First-principles data

Compound, Symmetry, Case, Method, Result
ThRuSi3, "I4mm, No. 107", -, "r2SCAN, Reuss's bound at 300 K", Reuss bulk modulus at 300 K by r2SCAN 132.3 GPa
ordered GeTe0.5Se0.5, "R3m, No. 160", "temperature: 600, bands: hse06, carriers: holes, doping: 19", r2SCAN's bands fitted to HSE06's (with spin-orbit coupling), "band gap of the bands used, in HSE06 with spin-orbit coupling 0.62 eV"
CsMgSb, "P63/mmc, No. 194", -, r2SCAN, electronic permittivity 6.55
CaTi3N4, "R-3m, No. 166", -, r2SCAN, volume 10.4 Å³/atom